Simulation summary

## Ag<sub>10</sub>AlCd intermetallic (space group C2/m, #12), under biaxial strain of -2.25% in the (010) plane
LDA results
DOS within ~0.4 eV of E<sub>F</sub>: 0.282 states/eV per atom

## BaCuGa<sub>2</sub> intermetallic (space group Cmcm, #63)
PBEsol results
elastic Debye temperature θ<sub>D</sub>: 243.8 K

## hafnium tantalum titanium oxide (Hf<sub>2</sub>TaTiO<sub>8</sub>) (space group C222, #21)
optPBE-vdW results
cell volume per atom: 14 Å³ per atom

## strontium lutetium iron oxide (SrLuFe<sub>2</sub>O<sub>5</sub>) (space group P4/mmm, #123)
r2SCAN results
cell volume per atom: 12 Å³ per atom